orthorhombic YMoO3 [Pnma] was studied in r²SCAN+U, where its altermagnetic (AM) stabilisation energy ΔE = min(E_non-AM) − min(EAM) equals 3.8 meV per magnetic atom, its average AM spin splitting equals 0.023 eV and its maximum altermagnetic spin splitting equals 0.17 eV.
Within DFT (r2SCAN), Fe3C-type Pd3Si (temperature: 300, doping: 20) is found to have an n-type Nv*K* at 300 K and a carrier density of 10²⁰ cm⁻³ of 6.8, a complexity factor (p-type, 10²⁰ carriers/cm³, 300 K) of 3.9 and a two-signed thermopower at 300 K of 0.0 uV/K.